Simulation summary

Formula, Space group, Theory, Electronic density of states near the Fermi level (within about 0.4 eV) [states/eV per atom]
alpha-ThSi2-type strontium disilicide, -, r²SCAN, 0.282
Si5C2Ge2Sn, #160, SCAN, 0.193